First-principles data

1. interstitial hydrogen in amorphous InGaZnO$_{4}$, mean over sites: hybrid DFT (HSE06) (remark: a learned potential made the glass; not checked against measurements) minimum one-hop energy barrier, proton to another O atom, q = +1 0.69 eV
2. interstitial H in amorphous In-Ga-Zn oxide (In:Ga:Zn = 4:2:3), mean over sites: HISS (remark: a learned potential made the glass; not checked against measurements) minimum one-hop energy barrier, proton to another O atom, q = +1 0.73 eV
3. an O vacancy holding one H in amorphous In-Zn oxide (In:Zn = 5:1), mean over sites: hybrid DFT (HSE06) (remark: a learned potential made the glass; not checked against measurements; only 10 of 21 sites gave a value; in r2SCAN it would probably ionise first at most sites) easiest single-hop barrier for hydrogen migration among the metal cations, charge state +1 1.53 eV
4. an O vacancy holding one H in amorphous Ga-Zn oxide (Ga:Zn = 1:2), mean over sites: HISS (remark: a learned potential made the glass; not checked against measurements) lowest activation energy for one-step transfer of H from metal to oxygen forming OH, charge +1 1.59 eV, easiest single-hop barrier for hydrogen migration among the metal cations, charge state +1 1.99 eV
5. amorphous indium gallium zinc oxide (In:Ga:Zn = 2:1:2 in atomic ratio) with interstitial hydrogen, mean over sites: HSE06 (relaxed in HSE06) (remark: a learned potential made the glass; not checked against measurements; only 4 of 28 sites gave a value; in r2SCAN it would probably ionise first at some sites; a larger cell would probably lower r2SCAN's barrier at most sites) lowest activation energy for one-step transfer of H from metal to oxygen forming OH, charge -1 1.59 eV
6. O vacancy holding two H in amorphous In-Zn oxide (In:Zn = 1:3), mean over sites: hybrid DFT (HSE06) (remark: a learned potential made the glass; not checked against measurements) easiest single-hop barrier for hydrogen migration among the metal cations, charge state 0 0.60 eV
7. an O vacancy in amorphous In-Zn oxide (In:Zn = 1:1), mean over sites: HISS (remark: a learned potential made the glass; not checked against measurements; only 8 of 28 sites gave a value; in r2SCAN it would probably ionise first at most sites; a larger cell would probably lower r2SCAN's barrier at most sites) minimum single-hop barrier for vacancy migration, q = 0 2.12 eV
8. interstitial H in amorphous In-Ga-Zn oxide (In:Ga:Zn = 2:1:3), mean over sites: hybrid DFT (HSE06) (remark: a learned potential made the glass; not checked against measurements; in r2SCAN it would probably ionise first at some sites) easiest single-hop barrier for hydrogen migration among the metal cations, charge state -1 0.79 eV
9. O vacancy filled by one H in amorphous In-Ga-Zn oxide, In:Ga:Zn atomic ratio 4:1:1, mean over 3 sites with 2 In + 1 Ga + 1 Zn around the site: hybrid DFT (HSE06) (remark: a learned potential made the glass; not checked against measurements; in r2SCAN it would probably ionise first at some sites) lowest activation energy for one-step transfer of H from metal to oxygen forming OH, charge +1 1.30 eV
10. interstitial H in amorphous Ga-Zn oxide (Ga:Zn = 2:1), mean over 10 sites with 1 Ga around the site: hybrid DFT (HSE06) (remark: a learned potential made the glass; not checked against measurements; in r2SCAN it would probably ionise first at some sites) easiest single-hop barrier for hydrogen migration among the metal cations, charge state -1 0.83 eV
11. amorphous indium gallium zinc oxide (In:Ga:Zn = 2:3:1 in atomic ratio) with interstitial hydrogen, mean over sites: HSE06 (relaxed in HSE06) (remark: a learned potential made the glass; not checked against measurements; in r2SCAN it would probably ionise first at some sites) easiest single-hop barrier for hydrogen migration among the metal cations, charge state -1 0.93 eV
12. two H sitting in one O vacancy of amorphous In-Ga-Zn oxide having In:Ga:Zn = 3:2:1, mean over sites: hybrid DFT (HSE06) (remark: a learned potential made the glass; not checked against measurements; in r2SCAN it would probably ionise first at some sites; a larger cell would probably lower r2SCAN's barrier at some sites) lowest energy barrier for two metal-bonded hydrogen atoms to combine into H$_{2}$ in a single hop (charge state 0) 1.33 eV
13. H$_{2}$ interstitial in amorphous In-Zn oxide with a cation ratio of In:Zn = 1:5, mean over sites beside voids: HSE06 (relaxed in HSE06) (remark: a learned potential made the glass; not checked against measurements) lowest single-hop barrier for H$_{2}$ dissociation into a metal-bound H and a hydroxyl in charge state 0 0.47 eV, minimum activation energy for a single H$_{2}$ diffusion jump in the 0 charge state 0.69 eV
14. H$_{2}$ interstitial in amorphous Ga-Zn oxide with a cation ratio of Ga:Zn = 5:1, mean over sites beside voids: HSE06 (relaxed in HSE06) (remark: a learned potential made the glass; not checked against measurements) lowest single-hop barrier for H$_{2}$ dissociation into a metal-bound H and a hydroxyl in charge state 0 0.87 eV, minimum activation energy for a single H$_{2}$ diffusion jump in the 0 charge state 0.89 eV
15. H interstitial in amorphous Ga-Zn-O (Ga:Zn = 1:5), mean over sites: HSE06 (relaxed in HSE06) (remark: a learned potential made the glass; not checked against measurements; a larger cell would probably lower r2SCAN's barrier at most sites) lowest activation energy for one-step transfer of H from metal to oxygen forming OH, charge -1 1.07 eV
16. amorphous indium gallium zinc oxide (In:Ga:Zn = 1:2:1 in atomic ratio) with interstitial hydrogen, mean over 7 sites with 1 Ga around the site: hybrid DFT (HSE06) (remark: a learned potential made the glass; not checked against measurements; in r2SCAN it would probably ionise first at some sites) easiest single-hop barrier for hydrogen migration among the metal cations, charge state -1 1.21 eV
17. O vacancy filled by one H in amorphous In-Ga-Zn oxide, In:Ga:Zn atomic ratio 1:1:4, mean over sites: hybrid DFT (HSE06) (remark: a learned potential made the glass; not checked against measurements; in r2SCAN it would probably ionise first at some sites) lowest activation energy for one-step transfer of H from metal to oxygen forming OH, charge +1 1.37 eV, easiest single-hop barrier for hydrogen migration among the metal cations, charge state +1 1.83 eV
18. H interstitial in amorphous In-Zn-O (In:Zn = 1:2), mean over 6 sites with 2 In + 1 Zn around the hydroxyl's O: hybrid DFT (HSE06) (remark: a learned potential made the glass; not checked against measurements) minimum one-hop energy barrier, proton to another O atom, q = +1 0.85 eV
19. amorphous indium gallium zinc oxide (In:Ga:Zn = 3:1:2 in atomic ratio) with interstitial hydrogen, mean over 6 sites with 3 In around the hydroxyl's O: hybrid DFT (HSE06) (remark: a learned potential made the glass; not checked against measurements) minimum one-hop energy barrier, proton to another O atom, q = +1 0.74 eV